DFT results

| Compound | System | Theory | Remark | C_Q (e²qQ/h) of ⁷¹Ga [MHz] | Electric-field-gradient (EFG) asymmetry η |
|---|---|---|---|---|---|
| low-density amorphous InGaZnO4 (5.53 g/cm³) | Ga atom (with a share of the trapped electrons; neighbours O at 1.87, 1.92 and 1.93 Å; nearest metal Zn at 2.34 Å; 3.14 Å from the defect) at interstitial H (charge -1; as a hydroxyl; nearest metals In at 2.5 Å, Ga at 2.6 Å, In at 2.8 Å, In at 2.8 Å and Zn at 2.9 Å) | HSE06 on r2SCAN geometries | such values missed their lab check; a learned potential made the glass; it may ionize in a larger cell; metals trap two of the electrons, and in HSE06 such forms are almost never as stable as charge +1 | 27.0 | 0.66 |